When wurtzite cadmium selenide in P63mc (under uniaxial strain of +3% in the [0001] direction) is calculated with GGA-PBEsol, the lowest optical phonon frequency at Γ (imaginary shown as negative) is 35.45 cm⁻¹.